formula; symmetry; system; theory; result
MnCo2Zn3; Cmmm; ε_biax = +0.5% in the (001) plane; r2SCAN; net magnetic moment μ 1.03 μB/atom
Zr2SOH2Br2; Pm; +3.6% [100]/[010] shear strain; mTASK; calculated E_g (direct) 3.620 eV
neptunium disilicide (NpSi2); C2/c; -; LDA; average DOS within approximately ±0.4 eV of the Fermi level 1.925 states/eV per atom
Hf2ZrCrN4; Pmmm; -; HSE12s; lowest q = 0 optical phonon frequency ν_opt (minus sign if imaginary) 120.1 cm⁻¹